According to ωB97M-V//ωB97X-D3(BJ), the vapor-phase ligand metathesis of W(CH₃)₃F₃ with Al(CH₃)₃ giving W(CH₃)₄F₂ and Al(CH₃)₂F has an Eckart κ(T) for the highest transition state at T = 100 °C of 1, an Eckart κ(T) for the highest transition state at T = 200 °C of 1, an Eckart κ(T) for the highest transition state at T = 300 °C of 1 and an Eckart κ(T) for the highest transition state at T = 400 °C of 1.
At the ωB97M-V//ωB97X-D3(BJ) level, the gas-phase oxygen transfer RuCl2(CO)2 + N2O → RuOCl2(CO)2 + N2 shows an Eckart κ(T) for the highest transition state at T = 100 °C of 1.4, an Eckart κ(T) for the highest transition state at T = 200 °C of 1.2, an Eckart κ(T) for the highest transition state at T = 300 °C of 1.1 and an Eckart κ(T) for the highest transition state at T = 400 °C of 1.1.
At the ωB97M-V//ωB97X-D3(BJ) level, the protonolysis channel of the gas-phase PtCl₂(CO)₂ + (CH₃)₂NNH₂ reaction leading to Pt(CH₃N(CH₃)NH)Cl(CO)₂ + HCl shows an Eckart κ(T) for the highest transition state at T = 100 °C of 1, an Eckart κ(T) for the highest transition state at T = 200 °C of 1, an Eckart κ(T) for the highest transition state at T = 300 °C of 1 and an Eckart κ(T) for the highest transition state at T = 400 °C of 1.
At the ωB97M-V//ωB97X-D3(BJ) level, the gas-phase formation of Ni(CH₂CHCH₂)(PH₂) and CH₃CHCH₂ from Ni(CH₂CHCH₂)₂ and PH₃ by protonolysis shows an Eckart κ(T) for the highest transition state at T = 100 °C of 2.2, an Eckart κ(T) for the highest transition state at T = 200 °C of 1.6, an Eckart κ(T) for the highest transition state at T = 300 °C of 1.4 and an Eckart κ(T) for the highest transition state at T = 400 °C of 1.3.
According to ωB97M-V//ωB97X-D3(BJ), the gas-phase formation of Pt(CH₃S)F₅ and HF from PtF₆ and CH₃SH by protonolysis has an Eckart κ(T) for the highest transition state at T = 100 °C of 1, an Eckart κ(T) for the highest transition state at T = 200 °C of 1, an Eckart κ(T) for the highest transition state at T = 300 °C of 1 and an Eckart κ(T) for the highest transition state at T = 400 °C of 1.
At the ωB97M-V//ωB97X-D3(BJ) level, the protonolysis channel of the gas-phase Co(CH₂CHCH₂)(CO)₃ + (CH₃)₃CNH₂ reaction leading to Co((CH₃)₃CNH)(CO)₃ + CH₃CHCH₂ shows an Eckart tunnelling factor for the highest-energy transition state of the triplet pathway at 100 °C of 7.3, an Eckart tunnelling factor for the highest-energy transition state of the triplet pathway at 200 °C of 3, an Eckart tunnelling factor for the highest-energy transition state of the triplet pathway at 300 °C of 2 and an Eckart tunnelling factor for the highest-energy transition state of the triplet pathway at 400 °C of 1.7.
At the ωB97M-V//ωB97X-D3(BJ) level, the gas-phase formation of SiI(CH₃)₃ and CH₄ from Si(CH₃)₄ and HI by protonolysis shows an Eckart κ(T) for the highest transition state at T = 100 °C of 1, an Eckart κ(T) for the highest transition state at T = 200 °C of 1, an Eckart κ(T) for the highest transition state at T = 300 °C of 1 and an Eckart κ(T) for the highest transition state at T = 400 °C of 1.
According to ωB97M-V//ωB97X-D3(BJ), the gas-phase ligand exchange Ti(CH3)2Cp2 + SiH2Cl2 → Ti(CH3)Cp2Cl + SiH2ClCH3 has an Eckart κ(T) for the highest transition state at T = 100 °C of 1, an Eckart κ(T) for the highest transition state at T = 200 °C of 1, an Eckart κ(T) for the highest transition state at T = 300 °C of 1 and an Eckart κ(T) for the highest transition state at T = 400 °C of 1.